ωB97M-V/SMD//B3LYP-D4 predicts that acidic Si–O hydrolysis (cluster: Si(OSiH3)(OH)2-OSiH3, model for: SiO2, etchant: aq. H3O⁺) (6 further explicit waters, etchant at 1 mol/L, associative path) (remark: this method missed its lab check; the change with temperature is unreliable; probably too high, as the hydronium must stay beside the bond) has an effective activation Gibbs energy at 80 °C (maximum rise above the lowest preceding minimum, reactants included) of 90.9 kJ mol⁻¹, a log₁₀(k_TST/s⁻¹) per bond (80 °C, [etchant] = 1 M) of -0.6, an effective activation Gibbs energy at 160 °C (maximum rise above the lowest preceding minimum, reactants included) of 108.6 kJ mol⁻¹ and a log₁₀(k_TST/s⁻¹) per bond (160 °C, [etchant] = 1 M) of -0.1.
ωB97M-V/SMD//B3LYP-D4 gives Si-C bond rupture in the SiF3-CH2Cl model cluster by OH⁻(aq), representing a pristine or plasma-processed low-k film (3 further explicit waters, etchant at 1 mol/L, associative path) (remark: this method missed its lab check; the change with temperature is unreliable) an effective activation Gibbs energy at 80 °C (maximum rise above the lowest preceding minimum, reactants included) of 126.5 kJ mol⁻¹ and a log₁₀(k_TST/s⁻¹) per bond (80 °C, [etchant] = 1 M) of -5.8.
ωB97M-V/SMD//B3LYP-D4 predicts that the aqueous-phase reaction SiF3-OSiH3 + H2O (+ CH3COOH) breaking the Si-O bond (cluster model of SiO2) (3 further explicit waters, etchant at 1 mol/L, associative path) (remark: this method missed its lab check; the change with temperature is unreliable) has an effective activation Gibbs energy at 80 °C (maximum rise above the lowest preceding minimum, reactants included) of 39.2 kJ mol⁻¹ and a log₁₀(k_TST/s⁻¹) per bond (80 °C, [etchant] = 1 M) of 7.1.
ωB97M-V/SMD//B3LYP-D4 gives the aqueous cleavage of the Ti-N bond of Ti(OH)3-NHTi(OH)3 (a cluster model of the oxidised surface of a nitride of Ti) by two HF (3 further explicit waters, etchant at 1 mol/L, its parts already together, a path on which the metal first binds the new group) (remark: this method missed its lab check; the change with temperature is unreliable; the metal has fewer neighbors than in many solids, so may react far more easily than its film; the metal may hold too few waters; ωB97M-V's barriers on metals are below measured ones; forms with a further bridge, which can be much lower, were left out) an effective activation Gibbs energy at 80 °C (maximum rise above the lowest preceding minimum, reactants included) of 33.4 kJ mol⁻¹ and a log10 of the reaction rate per bond in 1/s from the Eyring equation at 80 °C with the preassociated etchant complex at 1 M of 7.9.
ωB97M-V/SMD//B3LYP-D4 gives the aqueous cleavage of the Ti-N bond of Ti(OH)3-NHTi(OH)3 (a cluster model of the oxidised surface of a nitride of Ti) by HF2⁻ (3 further explicit waters, etchant at 1 mol/L, a path on which the metal first binds the new group) (remark: this method missed its lab check; the change with temperature is unreliable; the metal has fewer neighbors than in many solids, so may react far more easily than its film; the metal may hold too few waters; ωB97M-V's barriers on metals are below measured ones; forms with a further bridge, which can be much lower, were left out) an effective activation Gibbs energy at 80 °C (maximum rise above the lowest preceding minimum, reactants included) of 18.1 kJ mol⁻¹ and a log₁₀(k_TST/s⁻¹) per bond (80 °C, [etchant] = 1 M) of 10.2.
ωB97M-V/SMD//B3LYP-D4 gives Si–F bond cleavage in Si(OH)3-F via acid hydrolysis with H3O⁺ in water (2 further explicit waters, etchant at 1 mol/L, associative path) (remark: this method missed its lab check; the change with temperature is unreliable; probably too high, as the hydronium must stay beside the bond) an effective activation Gibbs energy at 80 °C (maximum rise above the lowest preceding minimum, reactants included) of 96.5 kJ mol⁻¹, a log₁₀(k_TST/s⁻¹) per bond (80 °C, [etchant] = 1 M) of -1.4, an effective activation Gibbs energy at 160 °C (maximum rise above the lowest preceding minimum, reactants included) of 109.4 kJ mol⁻¹ and a log₁₀(k_TST/s⁻¹) per bond (160 °C, [etchant] = 1 M) of -0.2.
ωB97M-V/SMD//B3LYP-D4 predicts that HF2⁻-mediated Si–O bond scission in aqueous Si(OH)3-OAl(OH)2(H2O) (a molecular model of aluminum silicate) (3 further explicit waters, etchant at 1 mol/L, associative path) (remark: this method missed its lab check; the change with temperature is unreliable; the metal has fewer neighbors than in many solids, so may react far more easily than its film; the metal may hold too few waters; forms with a further bridge, which can be much lower, were left out) has an effective activation Gibbs energy at 80 °C (maximum rise above the lowest preceding minimum, reactants included) of 63.4 kJ mol⁻¹ and a log₁₀(k_TST/s⁻¹) per bond (80 °C, [etchant] = 1 M) of 3.5.
ωB97M-V/SMD//B3LYP-D4 predicts that the Zr-N bond-breaking reaction in wet etching of an oxidized zirconium nitride surface (modeled as the cluster ZrF3-NH2) by aqueous OH⁻ (3 further explicit waters, etchant at 1 mol/L, hydrolysis) (remark: this method missed its lab check; the change with temperature is unreliable; the metal has fewer neighbors than in many solids, so may react far more easily than its film; the metal may hold too few waters; ωB97M-V's barriers on metals are below measured ones) has an effective activation Gibbs energy at 80 °C (maximum rise above the lowest preceding minimum, reactants included) of 48.6 kJ mol⁻¹ and a log₁₀(k_TST/s⁻¹) per bond (80 °C, [etchant] = 1 M) of 5.7.